Bi2Te3, 2D sheet, +0.75% biaxial strain in its plane by HSE06+D4 -> computed E_gap 1.35 eV
cubic ZrN by AM05 -> average DOS within approximately ±0.2 eV of the Fermi level 0.325 states/eV per atom, avg. Fermi velocity v_F 10.39 10⁵ m/s
La2ScFeO6 (P4/mmm), at 3 GPa by DFT-PBE -> volume change -1.761 %
SrPbHfTiO6 (Pmm2) by PET-MAD-S 1.6 (machine-learned potential) -> cell volume per atom 13.3 A^3/atom